r²SCAN+rVV10 gives the reaction O-TaCl4* + H2O → O-TaCl3(OH)* + HCl (co-reactant's ligand exchange; following O-H* + TaCl5 → O-TaCl4* + HCl; the grafted Ta is bonded to two O of the surface) on hydroxylated m-HfO2(001) slab carrying 7.6 bridging OH groups per square nanometre (lateral cell size 1.06 nm²) (remark: not checked against measurements; other bonds change too) a reaction energy after byproduct desorption, relative to the separated reactants of 0.23 eV.
rev-vdW-DF2 on r²SCAN+rVV10 geometries gives the reaction Si-O + HCl → Si-Cl + H-O of one molecule with one Si-O bond in amorphous Zn2SiO4 network (attack at Si with 4 O nearest neighbors, breaking a typical 1.65 Å bond to O, which has 1 Si and 2 Zn neighbors and bond angles of 117° and 134° with that bond) (remark: the same calculation in r2SCAN+rVV10 missed its lab check on reaction energies; a learned potential made the glass; other bonds change too; the search is unsure in glasses with a metal; the molecule splits at another bond first; the attacked bond doesn't fully break) a product-state energy with the free molecule plus empty glass as the zero of energy (negative = more stable) of 2.52 eV.
rev-vdW-DF2 gives NiCl2(ad) → NiCl(ad) + Cl(ad) on Al/Ni-terminated NiAl(110) precovered with C2H5 at 5.3 × 10¹⁴ cm⁻² (lateral cell area: 0.94 nm²) (remark: this method puts whole depositions too far uphill; the layer rearranges into a lower form than its reference; an adsorbed state may be short-lived; the layer has a lower arrangement that the search missed) a ΔrE for separately adsorbed species of -0.67 eV.
rev-vdW-DF2 gives the reaction Ir(chd)* → Ir* + chd* on Ir(100) (chd: 1,3-cyclohexadiene) (remark: this method puts whole depositions too far uphill) a ΔrE for separately adsorbed species of -0.11 eV.
r²SCAN+rVV10 predicts that the reaction In-O + HF → In-F + H-O of one molecule with one In-O bond in amorphous InGaZnO4 network (3-bond average, typical sites) (remark: this method missed its lab check on reaction energies; a learned potential made the glass; the search is unsure in glasses with a metal; at some sites the attacked bond doesn't fully break) has a product-state energy with the free molecule plus empty glass as the zero of energy (negative = more stable) of -0.19 eV.
HSE06-D3(BJ)//r²SCAN+rVV10 with a ωB97M-V cluster correction gives the reaction Ga-O-H* + Ti(OMe)4 → Ga-O-Ti(OMe)3* + MeOH (next cycle's ligand exchange; following O-H* + GaMe3 → O-GaMe2* + CH4 and then O-GaMe2* + H2O → O-GaMe(OH)* + CH4 and then O-GaMe(OH)* + H2O → O-Ga(OH)2* + CH4; the grafted Ga is bonded to one O and one OH of the surface) on low-cristobalite SiO2(101) carrying 4.9 single (Q³) SiOH groups per 100 Å² (lateral cell size 1.63 nm²) (remark: not checked against measurements; the reference surface relaxed to a lower form; the starting fragment isn't quite the equation's) a reaction energy after byproduct desorption, relative to the separated reactants of -0.21 eV, a net energy change for adsorption plus surface reaction, starting from separated reactants and excluding product desorption of -1.36 eV and a desorption energy of the gaseous byproduct of 1.14 eV.
RPBE//rev-vdW-DF2 gives the reaction cyclo[CH(SiI2)CHCHCHCH]* → cyclo[CH(SiI)CHCHCHCH]* + I* on Si-terminated Mo5Si3(110) (remark: not checked against measurements; a bond is so stretched that an adsorbate may be little more than its pieces) a ΔrE for separately adsorbed species of -0.40 eV.
r²SCAN+rVV10//rev-vdW-DF2 predicts that the reaction RhCl(PF3)* → RhCl* + PF3* on Rh(100) (remark: this method puts whole depositions too far uphill) has a ΔrE for separately adsorbed species of -0.10 eV.
r²SCAN+rVV10//rev-vdW-DF2 predicts that CH2OH* → CH2* + OH* on HfSi(210) (Si-term., b < c < a) (remark: not checked against measurements) has a ΔrE for separately adsorbed species of -1.73 eV.
r²SCAN+rVV10//rev-vdW-DF2 predicts that the reaction cyclo[CCCHCHCHCH]* → cyclo[CCCCHCHCH]* + H* on Si/Ti-terminated C54-TiSi2(131) (axes a < b < c) (remark: not checked against measurements) has a ΔrE for separately adsorbed species of 0.75 eV.
optB88-vdW//rev-vdW-DF2 gives the reaction CHCHCHCC* → CHCHCC* + CH* on Al-terminated Ni2Al3(10-11) (remark: not checked against measurements) a ΔrE for separately adsorbed species of -0.58 eV.
RPBE//rev-vdW-DF2 predicts that the reaction Al(CH3)3* → Al(CH3)2* + CH3* on Al-terminated RuAl(100) precovered with 2.5 acac per nm² (1.61 nm² cell, acac: acetylacetonate) (remark: this method puts whole depositions too far uphill) has a ΔrE for separately adsorbed species of 0.31 eV.
RPBE//r²SCAN+rVV10 predicts that the reaction N-SiHCl2* + NH2 → N-SiHCl(NH2)* + Cl (ligand's substitution by a radical; following N-H* + SiHCl3 → N-SiHCl2* + HCl; the grafted Si is bonded to one NH of the surface) on β-Si3N4(0001) with 6.0 NH2 and 6.0 NH per nm² (1.50 nm² cell) (remark: not checked against measurements) has a net reaction energy including product desorption, from separated reactants to separated products of 0.21 eV, an E_rxn with the gaseous product still adsorbed, relative to the separated reactants of -0.78 eV and a desorption energy E_des (gaseous product) of 0.98 eV.
rev-vdW-DF2 predicts that the dissociation of adsorbed H2 into 2 H adatoms on Ru(0001) with CO preadsorbed at 5.9 nm⁻² (lateral cell area: 1.02 nm²) (remark: not checked against measurements) has a ΔrE for separately adsorbed species of -0.71 eV.
r²SCAN+rVV10 predicts that the reaction Ga(CH3)3(g) → Ga(CH3)2* + CH3* (dissociative adsorption) at two atoms of one trimer (bare As and bare As) on clean InAs(111)B-2×2 (1.92 nm² cell) (remark: not checked against measurements; other bonds change too) has a reaction energy from separated reactants to product of 0.24 eV.
ωB97M-V//r²SCAN+rVV10 predicts that the etch step (*As)(*Cl)GaCl2 → the surface without it + GaCl3(g) (GaCl3 leaving; once the site has reacted with 3 Cl2) on clean (110) surface of In0.5Ga0.5As (A = 1.46 nm² per surface cell) (remark: not checked against measurements; the alloy is an ordered stand-in) has a reaction energy with the separated products as the final state of 1.17 eV.
rev-vdW-DF2//r²SCAN+rVV10 predicts that the etch step CCl4(g) → CCl3 (near the surface, with no covalent bond to it) + Cl (on 1 Sn), where the CCl3 is held as a cation (CCl4 breaking its C-Cl bond) on bare rutile SnO2(110) (1.29 nm² cell) (remark: not checked against measurements; sensitive to the slab's thickness; the product is barely a minimum) has a product energy relative to the separated reactants of -0.38 eV.
rev-vdW-DF2 gives the reaction Hf(MeCp)N* → Hf(MeCp)* + N* on Hf/N-terminated HfN(100) (remark: this method puts whole depositions too far uphill) a ΔrE for separately adsorbed species of 2.49 eV.
optB88-vdW//rev-vdW-DF2 gives NiCl2* → NiCl* + Cl* on the Ni-terminated (100) surface of δ-Ni2Si (b < a < c setting) with 7.6 CH3/nm² preadsorbed (lateral cell area: 1.05 nm²) (remark: this method puts whole depositions too far uphill; the surface itself rearranges; the layer rearranges into a higher form than its reference, and a lower one may exist; the search may have missed a lower arrangement of the layer) a ΔrE for separately adsorbed species of -0.73 eV.
optB88-vdW//rev-vdW-DF2 predicts that the reaction Si2H6* → SiH3SiH2* + H* on Mo(110) precovered with 7.1 F per nm² (1.12 nm² cell) (remark: not checked against measurements; the layer rearranges into a higher form than its reference, and a lower one may exist; an adsorbate has partly split; an adsorbed state may be short-lived; it may split as it lands) has a ΔrE for separately adsorbed species of -0.04 eV.
rev-vdW-DF2//r²SCAN+rVV10 gives the etch step F(g) → F (on its neighbour Ge), with none of the surface's bonds parted (the first reaction of F• near the Ge-Ge back bond of (*Ge)(*Si)GeF2; once the site has reacted with 1 F2) on Si0.5Ge0.5(100)-(2×1), with one F on each dimer atom (near the site: one Ge atom starts bonded to Si at 2.37, Ge at 2.43, Ge at 2.44, Ge at 2.45 Å, 1.22 nm² cell) (remark: not checked against measurements; its electronic state is in doubt; one random arrangement of the alloy) a reaction energy relative to the separated reactants of -3.12 eV.
optB88-vdW//rev-vdW-DF2 gives the reaction Si2H6* → SiH3SiH2* + H* on Si-terminated tetragonal MoSi2(112) precovered with 7.3 O per nm² (1.24 nm² cell) (remark: not checked against measurements; the surface itself rearranges; the layer rearranges into a lower form than its reference; may include a further rebuilding of the surface) a ΔrE for separately adsorbed species of -0.34 eV.
rev-vdW-DF2 gives Mo(NH2)(PF3)5_ads → Mo(NH2)(PF3)4_ads + PF3_ads on Mo2N(001) (β phase, Mo/N surface termination) (remark: this method puts whole depositions too far uphill) a ΔrE for separately adsorbed species of -2.59 eV.
optB88-vdW//rev-vdW-DF2 gives Pt(111): cyclo[C(CO)CHCHCHCH]* → cyclo[C(CO)CCHCHCH]* + H* (remark: not checked against measurements) a ΔrE for separately adsorbed species of 0.66 eV.
r²SCAN+rVV10 predicts that the reaction Si-Si + HBr → Si-Br + H-Si of one molecule with one Si-Si bond in hydrogenated amorphous silicon, with 10% H (modelled as H12Si108) (at one 2.35 Å bond picked as typical, with the attacked Si bonded to 4 Si, and the leaving Si to 4 Si at angles of 98°, 100° and 102° to the bond) (remark: this method missed its lab check on reaction energies; a learned potential made the glass; some cells of the glass have a lower form; the molecule splits at another bond first) has a product-state energy with the free molecule plus empty glass as the zero of energy (negative = more stable) of 1.91 eV.
r²SCAN+rVV10//rev-vdW-DF2 gives the reaction Al(N(CH3)2)(dmap)* → Al(N(CH3)2)* + dmap* on Al/Cu-terminated η2-CuAl(001) (axes b < c < a) (dmap: 1-dimethylamino-2-propoxide) (remark: this method puts whole depositions too far uphill) a ΔrE for separately adsorbed species of 0.54 eV.
optB88-vdW//rev-vdW-DF2 predicts that the elementary step CH3NCHCCH2* → CH2CCHNCH2* + H* on the Al/Cu-terminated θ-CuAl2(101) surface (remark: not checked against measurements) has a ΔrE for separately adsorbed species of 0.69 eV.
r²SCAN+rVV10 predicts that the etch step (*C)3Si• + CCl4(g) → (*C)3SiCl + CCl3(g) (the dangling bond taking Cl from CCl4) on SiC (4H polytype, (0001) surface, each top Si singly H-terminated) (0.98 nm² slab model) (remark: not checked against measurements; on the hexagonally stacked one of this polytype's two terraces) has a reaction energy ΔEr (free reactants → free products) of -2.04 eV, an energy of reaction from infinitely separated reactants to surface-bound products prior to desorption of -2.31 eV and a desorption energy E_des of the volatile product of 0.27 eV.
rev-vdW-DF2//r²SCAN+rVV10 gives the reaction CH(CH3)2* → H* + C3H6(g) (β-hydride elimination; the group's β H atom goes to a surface Ge atom that is two bonds from its site) at the two atoms of one dimer (Ge-CH(CH3)2 and Ge-H) on Ge(001)-(2×1), bare except at the reaction site (lateral cell area of 2.56 nm²) (remark: not checked against measurements) an energy change of reaction, final state = separated products of 1.70 eV, a reaction energy ΔE before by-product desorption, products adsorbed of 1.02 eV and a desorption energy E_des (gaseous product) of 0.68 eV.
RPBE//rev-vdW-DF2 predicts that the reaction SiH3Cl* → SiH3* + Cl* on Si-terminated PtSi(011) (axes b < a < c) precovered with 3.8 CH3 per nm² (lateral cell area: 1.58 nm²) (remark: not checked against measurements) has a ΔrE for separately adsorbed species of -1.32 eV.
RPBE//rev-vdW-DF2 predicts that the reaction SiH2I2* → SiH2I* + I* on Si-terminated TaSi2(10-12) precovered with 9.2 Cl per nm² (1.53 nm² cell) (remark: not checked against measurements; the surface itself rearranges; the layer rearranges into a lower form than its reference; it may split as it lands; the layer rearranges into a higher form than its reference, and a lower one may exist; the layer has a lower arrangement that the search missed; may include a further rebuilding of the surface; the layer is metastable) has a ΔrE for separately adsorbed species of 2.47 eV.
rev-vdW-DF2 predicts that the reaction Ta(CH3O)(NH2)* → Ta(CH3O)(NH)* + H* on N-terminated ε-TaN(10-11) (remark: this method puts whole depositions too far uphill) has a ΔrE for separately adsorbed species of -0.97 eV.